{"compound": "YMg3Pt4Sb4", "space_group": "P-43m", "method": "TPSS", "remark": "doubtful: it includes the strain energy of another functional's geometry", "energy of mixing from MgPtSb and YPtSb in the F-43m structure [meV/atom]": 18.86}
{"compound": "Pt₄MgY₃Sb₄", "space_group": "#215", "method": "TPSS", "remark": "doubtful: it includes the strain energy of another functional's geometry", "energy of mixing from MgPtSb and YPtSb in the F-43m structure [meV/atom]": 21.71}